With DD-PBE0 on HSE06 geometries, we obtain for the N–vacancy pair in germanium (at the measured lattice, charge 0, spin 1/2, about Cs symmetry, nucleus: Ge with 3 Ge at 2.45 to 2.47 Å, with the most spin) (remark: probably depends on the cell's size; sensitive to the k-mesh; rough, as it's sensitive to the k-mesh; the isotropic part lacks core polarization) an isotropic ⁷³Ge hyperfine constant of -137 MHz and a uniaxial part (A∥ − A_iso)/2 of the Ge-73 hyperfine tensor of -12.4 MHz.
Calculations on Y at the Ge position in alpha-quartz germanium dioxide (charge +1, spin 1, about C1 symmetry, nucleus: Ge with 4 O at 1.72 to 1.81 Å, 4.04 Å from the atom with the most spin) with PBEsol on HSE06 geometries (remark: a lower, rearranged state exists; the ground state is unsure; the isotropic part lacks core polarization) yield an isotropic ⁷³Ge hyperfine constant of 8.27 MHz and a uniaxial part (A∥ − A_iso)/2 of the Ge-73 hyperfine tensor of 0.14 MHz.